r²SCAN with half a core hole gives an O atom (of a hydroxyl; neighbours Zn at 2.08 Å (which has 5 O), Zn at 2.11 Å (4 O), In at 2.19 Å (5 O); H at 0.975 Å; 0.98 Å from the defect) at interstitial H (charge +1; as a hydroxyl; nearest metals Zn at 2.5 Å, Zn at 2.5 Å, In at 2.7 Å, Ga at 3.0 Å and Ga at 3.0 Å) in amorphous InGaZnO$_4$ generated with a cooling rate of 270 K/ps (convolved with a 1 eV broadening function, energies calibrated on the observed peak of ZnO) (remark: such values missed their lab check; a learned potential made the glass) an onset of the O K-edge absorption (where the cross-section reaches 0.25 Mb) of 533.73 eV, a centroid of the O K-edge absorption (over 528 to 548 eV) of 540.01 eV, a peak energy of the O K-edge absorption (1st of 3 peaks) of 537.1 eV, a peak energy of the O K-edge absorption (2nd of 3 peaks) of 539.4 eV and a peak energy of the O K-edge absorption (3rd of 3 peaks) of 542.3 eV.